Simulation summary

Within r²SCAN, ZnTeO4 (space group Pnc2) is found to have a computed least direct gap of 1.10 eV and a computed band gap with spin-orbit coupling of 1.10 eV.
Within HSE, La3InS6 (space group P21212) is found to have a computed least direct gap of 1.82 eV and a computed band gap with spin-orbit coupling of 1.80 eV.
Within HSE, TlGdCu2F8 (space group I422) is found to have a computed least direct gap of 3.82 eV and a computed band gap with spin-orbit coupling of 3.79 eV.
C16H13BN2 (space group P21) was studied in HSE, where its computed least direct gap equals 2.90 eV and its computed band gap with spin-orbit coupling equals 2.88 eV.
Within r2SCAN+U, KLuCoO3 (space group Cmcm) is found to have a computed least direct gap of 2.44 eV.
Within HSE, CsCd(SCN)3 (space group P21/c) is found to have a computed least direct gap of 4.20 eV and a computed band gap with spin-orbit coupling of 4.20 eV.
Mg2MnIrO6 (space group R3) was studied in HSE, where its computed least direct gap equals 0.66 eV.
Within HSE, MnPaGe2O8 (space group I-4m2) is found to have a computed least direct gap of 1.01 eV.
Within HSE, Na2RaP2 (space group I4/mmm) is found to have a computed least direct gap of 1.15 eV, a computed band gap with spin-orbit coupling of 0.90 eV and a computed least direct gap with spin-orbit coupling of 1.12 eV.
KInGe2O6 (space group C2/c) was studied in HSE, where its computed least direct gap equals 4.46 eV and its computed band gap with spin-orbit coupling equals 4.36 eV.
Within r2SCAN+U+rVV10, FeCrO2Cl2 (space group Pmm2) is found to have a computed least direct gap of 1.68 eV.
Within HSE, C12H8MnN2Se3Sn (space group P-1) is found to have a computed least direct gap of 2.34 eV and a computed band gap with spin-orbit coupling of 2.33 eV.
Within HSE, SrMg3Br8 (space group R-3m) is found to have a computed least direct gap of 5.12 eV, a computed band gap with spin-orbit coupling of 4.99 eV and a computed least direct gap with spin-orbit coupling of 4.99 eV.
KPaSe2S (space group P4/mmm) was studied in HSE, where its computed least direct gap equals 1.60 eV, its computed band gap with spin-orbit coupling equals 1.34 eV and its computed least direct gap with spin-orbit coupling equals 1.34 eV.
TeS7Br2 (space group Pnma) was studied in HSE, where its computed least direct gap equals 2.94 eV, its computed band gap with spin-orbit coupling equals 2.85 eV and its computed least direct gap with spin-orbit coupling equals 2.87 eV.
Within r2SCAN+U, MgFeTeO6 (space group P312) is found to have a computed least direct gap of 0.78 eV and a computed band gap with spin-orbit coupling of 0.67 eV.